Computed values

B3LYP-D4/C-PCM with no outer waters gives [Cu(NH2OH)(H2O)3]⁺(aq) (roughly seesaw, singlet, ligand bound by 1 amine N, protonated at O on N; ligand, in any protonation state: hydroxylamine) a d(Cu–N_amine) of 1.977 angstrom, a shortest Cu–O_w bond distance of 2.006 angstrom and a longest Cu–O(H2O) bond of 2.553 angstrom.